DFT results

PdAuAg (C2) by GGA-PBEsol → bulk modulus B 166 GPa